Simulation summary

Task: estimate the r2SCAN result for an In atom (bonded to 5 O; 3.51 Å from the defect) at an O vacancy holding one H (charge -1; as H on metal; the missing O was bonded to 3 In; nearest metals Ga at 1.6 Å, In at 2.1 Å, In at 2.1 Å, In at 2.2 Å and In at 3.9 Å) in amorphous InGaZnO_x (In/Ga/Zn molar ratio 10/1/1) (remark: such values missed their lab check, which had only other elements; a learned potential made the glass; it may ionize in a larger cell; metals trap two of the electrons, and in HSE06 such forms are almost never as stable as charge +1).
Answer: ¹¹⁵In NQCC (C_Q) 187 MHz and asymmetry parameter η of the electric field gradient tensor 0.79